tetragonal F6 Ni1 Si1 [P4/mmm, #123]
functional: DFT (LDA)
D(E) averaged from about 0.2 eV below to about 0.2 eV above E_F: 0.365 states/eV per atom
degree of spin polarisation around E_F: -72.41 %
maximum site-projected spin moment: 1.006 Bohr magnetons

orthorhombic Ag1 Mo1 [Cmmm, #65]
functional: DFT-PBEsol
D(E) averaged from about 0.2 eV below to about 0.2 eV above E_F: 0.691 states/eV per atom
mean Fermi speed: 5.632 10⁵ m/s

tetragonal Nb1 O6 Pb2 Ti1 [P4/mmm, #123], (001) biaxial strain, ε = -1.5%
functional: DFT-PBE
D(E) averaged from about 0.2 eV below to about 0.2 eV above E_F: 0.246 states/eV per atom
strain energy per atom: 6.709 meV per atom
mean in-plane normal stress in the tension-positive convention: -5.370 GPa

SbVC2 [P63mc]
functional: DFT (LDA)
D(E) averaged from about 0.2 eV below to about 0.2 eV above E_F: 0.559 states/eV per atom

hexagonal La1 Li4 Rb1 [P6/mmm, #191], -1% strain applied along the [0001] axis
functional: r2SCAN+rVV10
D(E) averaged from about 0.2 eV below to about 0.2 eV above E_F: 0.796 states/eV per atom
strain energy per atom: 0.125 meV per atom
uniaxial tensile stress (negative in compression): -0.123 GPa

cubic In3 Mg1 [Pm-3m, #221]
functional: DFT-PBEsol
D(E) averaged from about 0.2 eV below to about 0.2 eV above E_F: 0.387 states/eV per atom
mean Fermi speed: 12.68 10⁵ m/s

tetragonal O2 Ru1 [P42/mnm, #136], under 3 GPa pressure
functional: DFT-PBEsol
D(E) averaged from about 0.2 eV below to about 0.2 eV above E_F: 0.560 states/eV per atom

Rh2Cu3Al3 [P-6m2]
functional: DFT-PBEsol
D(E) averaged from about 0.2 eV below to about 0.2 eV above E_F: 0.428 states/eV per atom

hexagonal C1 Mo4 N4 Ta1 [P-6m2, #187]
functional: DFT-PBEsol
D(E) averaged from about 0.2 eV below to about 0.2 eV above E_F: 0.414 states/eV per atom

trigonal C3 Nb2 W1 [P-3m1, #164], under 2.5 GPa pressure
functional: LDA (VWN)
D(E) averaged from about 0.2 eV below to about 0.2 eV above E_F: 0.409 states/eV per atom

NbRuB [P-62m], +3% uniaxial strain along [11-20]
functional: PW91
D(E) averaged from about 0.2 eV below to about 0.2 eV above E_F: 0.673 states/eV per atom

rhombohedral Ir1 Ni1 Si4 [R-3m, #166], under 2.5 GPa pressure
functional: DFT-PBE
D(E) averaged from about 0.2 eV below to about 0.2 eV above E_F: 0.233 states/eV per atom